Simulation summary

With r2SCAN meta-GGA, we obtain for RhYLa2O6 (#4) a crystal density of 6.79 g cm⁻³, a decomposition energy ΔEd (compound minus competing phases) of 32 meV per atom and an E_coh per atom of 6.50 eV/atom.
With r²SCAN+rVV10, we obtain for lanthanum tantalum oxynitride (#24) a crystal density of 9.18 g cm⁻³, a decomposition energy ΔEd (compound minus competing phases) of 24 meV per atom and an E_coh per atom of 7.30 eV/atom.
Calculations on K2MoBr6 (P4/mnc) with r²SCAN+U+rVV10 yield a crystal density of 3.96 g cm⁻³ and a decomposition energy ΔEd (compound minus competing phases) of -4 meV per atom.
Calculations on TiAl2Mn5K3O16 (#2) with r²SCAN+rVV10 yield a crystal density of 3.85 g cm⁻³, a decomposition energy ΔEd (compound minus competing phases) of 34 meV per atom and an E_coh per atom of 5.37 eV/atom.
With r2SCAN meta-GGA, we obtain for PtPdCo2Ge2 (#11) a crystal density of 11.68 g cm⁻³, a decomposition energy ΔEd (compound minus competing phases) of 126 meV per atom, an E_coh per atom of 4.69 eV/atom and an electronic DOS g(EF) of 0.34 per eV per atom.
With DFT (PBEsol), we obtain for Ti4InK4SbTe8 (#156) a crystal density of 5.00 g cm⁻³ and an electronic DOS g(EF) of 0.28 per eV per atom.
With r²SCAN+rVV10, we obtain for HoGaBr6 (P21/c) a crystal density of 4.42 g cm⁻³ and a decomposition energy ΔEd (compound minus competing phases) of 20 meV per atom.
Calculations on Ti12La12As25 (#143) (without spin polarization) with r²SCAN+rVV10 yield a crystal density of 5.90 g cm⁻³, an E_coh per atom of 5.13 eV/atom and an electronic DOS g(EF) of 0.475 per eV per atom.